DFT results

We ran DFT (PBE) on Pd [Fm-3m] (+2.25% biaxial strain in the (001) plane) and found that its mean density of states in a window of roughly ±0.2 eV centred on E<sub>F</sub> is 2.077 states/eV per atom, its mean Fermi velocity ⟨v<sub>F</sub>⟩ is 3.002 10⁵ m/s, its free-carrier plasma energy averaged over all directions is 7.454 eV, its intraband plasma frequency ω<sub>p</sub> (E ∥ ab) is 7.467 eV, its Drude plasma frequency for light polarized along c is 7.427 eV and its direction-averaged ρλ is 4.139 10⁻¹⁶ Ω m². In experiments on unstrained Pd (Fm-3m), the plasma energy is 6.5 eV (crystalline, Drude range up to 0.16 eV, damping 0.16 eV, optical) and the plasma energy is 5.5 eV.
When tetragonal Ge<sub>2</sub>Pd<sub>2</sub>Sr [#139] is calculated with DFT (PBEsol), the mean density of states in a window of roughly ±0.2 eV centred on E<sub>F</sub> is 0.557 states/eV per atom, the G<sub>Hill</sub> is 33.90 GPa, the Hill-averaged Young's modulus is 89.88 GPa, the C11 is 143.9 GPa, the C12 is 40.32 GPa and the C13 is 71.31 GPa.